First-principles data

transition-state theory on rev-vdW-DF2//r2SCAN+rVV10 (no better than guessing on published processes) predicts that the initial uptake of tetrakis(ethylmethylamido)hafnium with no inhibitor on bare Cu(111) vs. a-InGaZnO4 (6.9 OH/nm²) (10 Pa precursor partial pressure) (remark: this method missed its lab check on sticking probabilities; first steps on ideal surfaces, not a film's selectivity; one patch of a glass that a learned potential made; the slab has a lower form; this approach missed its lab check on selectivity; uptake on Cu(111) may be too high; uptake on InGaZnO4 may be too high) has an orders of magnitude by which uptake on Cu(111) is faster than on InGaZnO4 at 150 °C of 0.0, an orders of magnitude by which uptake on Cu(111) is faster than on InGaZnO4 at 250 °C of -0.4 and an orders of magnitude by which uptake on Cu(111) is faster than on InGaZnO4 at 350 °C of -1.5.